Computed values

* triclinic C10H7F2N3O (P-1), at 1 GPa: PBEsol+D3(BJ) computed bandgap energy 3.1 eV
* α-BaZrP2O8 (C2/m): DFT-PBEsol (remark: doubtful) average electron effective mass 1.55 m_e
* tetragonal TaPt2Al2Ge (I4/mmm): DFT-HSE06 mean atomic volume 15 Å^3/atom
* K2ScTlBr6 (R3), on the lattice of K2ScTlCl6: DFT-PBEsol avg. NN distance rNN 2.763 Å, mean distance between the Br site and its first-shell neighbors 2.626 Å
* Cs2GeClBr3 (Immm), -1% biaxial strain in the (001) plane: SCAN+rVV10 average electron effective mass 0.16 m_e
* monoclinic La2Pd4Pt2Al (C2/m): DFT-r2SCAN mean atomic volume 19 Å^3/atom
* trigonal AIS (P3m1): DFT-r2SCAN (remark: doubtful: the average over energy may be far from the value at the Fermi level itself, and can even change the other way) density of electronic states g(E) within roughly 0.2 eV on either side of the Fermi level 0.142 states/eV per atom
* monoclinic MgSiSe3 (C2/c): DFT-r2SCAN average electron effective mass 0.27 m_e